Formula; Space group; System; Functional; Remark; Result
tetragonal SrTiO3; I4/mcm; vacancy of Sr, charge -1, spin 1/2, about C1 symmetry, nucleus: O with 2 Ti at 2.08 to 2.09 Å and 2 Sr at 2.72 to 2.78 Å, with the most spin; PBEsol on HSE06 geometries; "this charge is never the stable one; some of the distortion may be the host's own"; "¹⁷O A_iso -19.9 MHz; b(¹⁷O) in A∥ = a + 2b -74.6 MHz; ¹⁷O quadrupolar coupling constant C_Q -7.80 MHz; atomic spin population (Voronoi partitioning) 0.520 electrons"
PSG with a 1:8 P:Si atomic ratio (modeled as Si₃₂P₄O₇₄); -; one Ar atom, single-cell bottleneck in a ring containing 9 silicon and 9 oxygen atoms, center-to-nearest-atom distance 1.56 Å in the pristine glass, closest approach 2.63 Å between Ar and O; transition-state theory on r2SCAN+rVV10; "not checked against measurements; the glass is a bond-switching model; uncertain by an order of magnitude or more; a real film may be far more permeable"; "log₁₀[P/(mol m⁻¹ s⁻¹ Pa⁻¹)] (that cell, dilute gas, 25 °C) -39.4; log₁₀[P/(mol m⁻¹ s⁻¹ Pa⁻¹)] (that cell, dilute gas, 200 °C) -30.0; log₁₀[P/(mol m⁻¹ s⁻¹ Pa⁻¹)] (that cell, dilute gas, 400 °C) -25.3; log₁₀[P/(mol m⁻¹ s⁻¹ Pa⁻¹)] (that cell, dilute gas, 900 °C) -20.5"